Calculated properties

| formula | symmetry | case | method | remark | result |
|---|---|---|---|---|---|
| Cu2ZnSnS4 | I-42m | Cd substituting for Zn, 1 in 4 | GGA-PBEsol | - | substitution energy E_sub 0.47 eV |
| K2Rh2SeS3 | Cm | - | rVV10 | doubtful: it includes the strain energy of another functional's geometry | ΔE_f -0.82 eV atom⁻¹ |
| ScRhGe | Pnma | (010) surface, 4.1 Å film | GGA-PBEsol | - | γ_surf 1.82 J m⁻² |
| SnZn2O4(110) | Cmmm | 4.8 Å thick | GGA-PBEsol | - | γ_surf 0.48 J m⁻² |